Computed values

- amorphous In-Zn oxide (In:Zn = 5:1), O atom (bonded to 4 In; 2.14 Å from the defect) at an O vacancy (charge +2; the missing O was bonded to 3 In; nearest metals In at 2.0 Å, In at 2.3 Å, In at 2.7 Å, In at 3.2 Å and In at 3.3 Å): r²SCAN (remark: such values missed their lab check; a learned potential made the glass) quadrupole coupling C_Q of ¹⁷O -3.49 MHz, field-gradient asymmetry η 0.21
- Al3Sc [Pm-3m], stoichiometric crystal: PBEsol + transition-state theory with r2SCAN vibrations (remark: the same calculation in r2SCAN missed its lab check on diffusion in compounds; a lower path may exist) Arrhenius activation energy at 300 °C of the net-transport (not tracer) diffusivity of Al 2.27 eV, log10 of the net-transport (not tracer) diffusivity of Al in cm²/s at 100 °C -32.1, log10 of the net-transport (not tracer) diffusivity of Al in cm²/s at 300 °C -21.4, log10 of the net-transport (not tracer) diffusivity of Al in cm²/s at 400 °C -18.4
- a Ge dangling bond (backed by three Ge) near the interface of HfO2 on Ge(001), 0.7 Å into the Ge from interface 2, the lower (001) face of Ge against HfO2, total charge 0, reaction: Ge• + H2 → Ge-H + H: HISS (remark: one path at one site in one model; the released atom ends up bonded, not free; an end point may not be fully relaxed; may include a change elsewhere in the stack; more than one step, with one saddle converged; the path dips below its start; not checked against measurements) forward barrier 0.82 eV
- AlRu [Pm$\bar{3}$m], freestanding 1.04 nm thick membrane with (100) surface orientation, made, 7-atomic-layer slab, Al termination on both surfaces, ordered F overlayer adsorbed on the upper one at a coverage of 5.6 atoms/nm², 300 K, current ∥ [011]: RPBE on rescaled r2SCAN geometries (remark: not checked against measurements) ballistic conductance per width 11.7 G₀/nm, ballistic conductance per cross-sectional area 0.857 ×10¹⁵ S/m², ratio to the bulk's ballistic conductance per area 0.645, ratio to the bulk's conductivity (at the same constant relaxation time) 0.585, ratio to the clean film's ballistic conductance (along the same crystal direction) 1.19
- c-In$_{2}$O$_{3}$, iron dopant on an indium site, charge +1, spin 2, on the In site with 6 O at a mean 2.19 Å, about C2 symmetry, nucleus: In with 6 O at 2.17 to 2.21 Å, 3.36 Å from the atom with the most spin, mean of 2 alike: r2SCAN on HSE06 geometries (remark: the isotropic part lacks core polarization) isotropic ¹¹⁵In hyperfine coupling a 3.56 MHz, axial ¹¹⁵In hyperfine coupling b (A∥ = a + 2b) 0.58 MHz
- GaN, manganese dopant on a gallium site, overall spin moment 3 μB when the defect charge is +1, 4 μB when it is 0: HISS (remark: such values missed their lab check) vertical emission energy if radiative (electron capture at charge +1) 2.45 eV, vertical photoionization energy (electron release from charge 0) 3.80 eV, vertical emission energy if radiative (hole capture at charge 0) 0.26 eV, vertical photoionization energy (hole release from charge +1) 1.61 eV
- one Sn atom filling a single Si vacancy 0.6 Å beneath the Co/Si-terminated (100) facet of CoSi, Sn moves off-site on relaxation: rev-vdW-DF2 (remark: this method missed its lab check on pure metals; the clean slab may be magnetic) substitution energy (Sn taken from solid α-Sn, Si returned to solid Si) 0.89 eV
- F atom transfer from adsorbed SiFI2 to the Si-terminated NbSi2(10-12) surface, leaving SiI2*: rev-vdW-DF2 (remark: not checked against measurements; the surface itself rearranges) reaction energy (each species adsorbed separately) 0.10 eV
- beta-Si$_{3}$N$_{4}$, platinum dopant on a silicon site: HSE distance from the Pt atom to its nearest neighbour, N (charge +1) 1.84 Å, displacement of the Pt atom from the lattice site (charge +1) 0.34 Å, distance from the Pt atom to its nearest neighbour, N (charge 0) 1.87 Å, displacement of the Pt atom from the lattice site (charge 0) 0.42 Å, distance from the Pt atom to its nearest neighbour, N (charge -1) 1.96 Å, displacement of the Pt atom from the lattice site (charge -1) 0.40 Å
- polar tetragonal (P4mm) BaTiO$_{3}$(001) slab between the (001) faces of two short-circuited platinum electrodes, 9 cation planes thick, ending in TiO2, fcc Pt strained to fit the film, abrupt single-domain model, polarity named as it started: LDA on r2SCAN+rVV10 geometries (remark: the same calculation in HSE06 missed its lab check; the film is so thin that its interfaces distort its middle; the film lost most of its polarization as it relaxed; carriers spilled into the film in r2SCAN+rVV10, so barriers and fields reflect a pinned band edge, not the interface) electron barrier (interface that the polarization points away from) -0.07 eV, electron barrier (interface that the polarization points toward) -0.12 eV, hole barrier (interface that the polarization points away from) 1.80 eV, hole barrier (interface that the polarization points toward) 1.85 eV
- V_O–2H complex near the a-SiO$_{2}$/a-InGaZnO$_{4}$ interface in model 2, z = 5.7 Å into amorphous SiO$_{2}$, with z = 0 at interface 2: HSE (remark: one site in one model; not checked against measurements) binding energy (positive if bound) relative to 2 separate atoms of interstitial H 5.0 Å into the amorphous SiO2 (Fermi level at the CBM of amorphous InGaZnO4) 2.77 eV
- hydroxylated monoclinic ZrO2(-111), with 4.5 bridging OH per nm², carrying the product of MoCl5 → MoCl4* + Cl*, reaction MoCl4* + H2 → MoHCl3* + HCl, 1.33 nm² cell, gas at 10 Pa: transition-state theory on r2SCAN+rVV10 (remark: not checked against measurements; the precursor's own reaction is doubtful; the reference surface relaxed to a lower form; with estimated vibrations) Arrhenius activation energy of desorption of the gaseous product (250 °C) 0.32 eV, log10 of the prefactor of desorption of the gaseous product in s⁻¹ (250 °C) 15.8, log10 of the rate constant of desorption of the gaseous product in s⁻¹ (250 °C) 12.8
- amorphous ZrO2 between Pt(111) electrodes, Pt atom (bonded to 1 O at 2.10 Å and 9 Pt at 2.72 to 2.88 Å; in the electrode's outer plane) in a stack: PBEsol ΔSCF on r2SCAN geometries (remark: atoms' shifts narrowly missed their lab check; one small model of the interface) core-level Pt 4f binding-energy shift (relative to the mean line inside the electrode) 0.38 eV, initial-state part of the Pt 4f shift (relative to the mean line inside the electrode) 0.21 eV, final-state (screening) part of the Pt 4f shift (relative to the mean line inside the electrode) 0.17 eV
- beta-Ga$_{2}$O$_{3}$ [C2/m], vacancy–germanium complex (V$_{Ga}$–Ge$_{Ga}$), charge 0, spin 1, on the Ga site with 4 O at a mean 1.84 Å and the Ga site with 4 O at a mean 1.84 Å, about C2h symmetry, nucleus: Ga with 6 O at 1.92 to 2.08 Å, 1.98 Å from the atom with the most spin, mean of 4 alike: HSE (remark: the isotropic part lacks core polarization) isotropic ⁶⁹Ga hyperfine coupling a -42.8 MHz, axial ⁶⁹Ga hyperfine coupling b (A∥ = a + 2b) -0.23 MHz
- SiGe:Sb (F-43m, [Sb] = 1.5×10²¹ cm⁻³, 6.25% of the Ge sublattice), periodically doped ordered alloy, neutral impurities, r2SCAN cell parameters from before doping, excluding SOC: HSE06 on r2SCAN geometries (remark: not checked against measurements; the sampled k-points may miss some valleys) Fermi level above the conduction band edge (undoped host with as many electrons in jellium) 0.376 eV
- a shorted capacitor of polar (Pca21) HfO2 (001) between RuAl(110) electrodes, 8 cation planes thick, CsCl-type RuAl strained to fit the film, abrupt single-domain model, polarization counted from cubic fluorite: TASK on r2SCAN+rVV10 geometries (remark: not checked against measurements) out-of-plane electric field in the film (negative if it opposes the polarization) 2.8 MV/cm
- InGaZnO$_{4}$ in the amorphous phase, O atom (bonded to 2 Ga and 1 Zn; to 1 In, 1 Ga and 1 Zn without the defect; 3.45 Å from the defect) at interstitial H (charge -1; as a hydroxyl; nearest metals Ga at 2.4 Å, In at 2.5 Å, In at 2.7 Å, In at 2.9 Å and In at 3.1 Å): LAK on r2SCAN geometries (remark: such values missed their lab check; a learned potential made the glass; metals trap two of the electrons, and in HSE06 such forms are almost never as stable as charge +1; includes a lasting rearrangement of the glass) quadrupole coupling C_Q of ¹⁷O 4.12 MHz
- uncovered Pt(111) substrate, one impact of a neutral 6.8 eV Xe atom, 45° off-normal incidence, aimed along a line 0.88 Å from one top-layer Pt atom and 1.29 Å from another, substrate temperature 0 K, depths relative to the highest substrate atom, negative above it: r2SCAN molecular dynamics (remark: one trajectory, not a mean) kinetic energy of the projectile (at 1.3 fs) 6.87 eV, kinetic energy of the projectile (at 24 fs) 6.91 eV, kinetic energy of the projectile (at 44.4 fs) 6.92 eV, kinetic energy of the projectile (at 64.8 fs) 6.75 eV, kinetic energy of the projectile (at 85.8 fs) 6.17 eV, kinetic energy of the projectile (at 108.5 fs) 4.20 eV
- AlNi$_{3}$ [Pm$\bar{3}$m], oxygen diffusing interstitially, in 1 bar H$_{2}$O + 1 bar H$_{2}$, dilute limit assumed, compound phases excluded: r2SCAN + harmonic transition-state theory (remark: not checked against measurements; run without spin, though r2SCAN would give the crystal moments) log10 of the permeability in atoms/(m s) (100 °C) -17.0, log10 of the permeability in atoms/(m s) (400 °C) -0.4, log10 of the permeability in atoms/(m s) (800 °C) 7.5
- butane adsorbed on hydroxylated α-Al2O3(0001), with 15.3 bridging OH per nm², non-dissociative adsorption, θ = 0.73 nm⁻²: r2SCAN+rVV10 net Bader charge on the adsorbate 0.00 e, vacuum level shift on adsorption 0.02 eV
- Ir(111), with a quarter layer of O in fcc hollows (2×2), reaction RuCp2 → Ru(C5H5)* + C5H5* (dissociative adsorption), 1.02 nm² cell: RPBE//r2SCAN+rVV10 (remark: r2SCAN+rVV10 missed its lab check on barriers; a lower path may exist; the saddle covers only part of the step) activation barrier (from the adsorbed state) 0.40 eV, transition-state energy (relative to the separated reactants) 1.71 eV, reverse barrier (from an intermediate) 0.02 eV, overall barrier (largest rise from any state to a later one) 1.71 eV
- Al2O3 on cation-terminated In0.5Ga0.5As(001), As vacancy (charge +1; 4.8 Å into the In0.5Ga0.5As from the interface; nearest its centre are In at 2.1 Å, In at 2.2 Å and Ga at 3.0 Å) in a stack: PBEsol on HSE06 geometries (remark: atoms' shifts narrowly missed their lab check; one small model of the interface; the alloy is an ordered stand-in) initial-state In 3d binding-energy shift caused by the defect (one atom 2.1 Å from the defect's centre) 0.19 eV, initial-state In 3d binding-energy shift caused by the defect (one atom 2.2 Å from the defect's centre) 0.25 eV, initial-state Ga 2p binding-energy shift caused by the defect (one atom 3.0 Å from the defect's centre) 0.58 eV, initial-state Ga 2p binding-energy shift caused by the defect (one atom 3.1 Å from the defect's centre) 0.62 eV, initial-state As 3d binding-energy shift caused by the defect (one atom 3.9 Å from the defect's centre, the lower in value of 2 sorts there) 0.20 eV, initial-state As 3d binding-energy shift caused by the defect (one atom 3.9 Å from the defect's centre, the higher in value of 2 sorts there) 0.28 eV
- the reaction SiCl2(CH3)2* → SiCl(CH3)2* + Cl* on Ni(111): harmonic transition-state theory on RPBE//rev-vdW-DF2 (remark: further bonds break past the saddle) log10 of the backward rate constant in s⁻¹ (300 °C, per site at unit coverages) -0.3, log10 of the reaction probability per collision from the gas (300 °C) -15.7
- wz-AlN with a cation-site B concentration of 8.33%, (0001) film, -2% biaxial strain, one Al$_{44}$B$_{4}$N$_{48}$ SQS, single-domain: r²SCAN (remark: not checked against measurements) elastic constant C11 467 GPa, elastic constant C12 174 GPa, elastic constant C13 114 GPa, elastic constant C33 445 GPa, elastic constant C44 121 GPa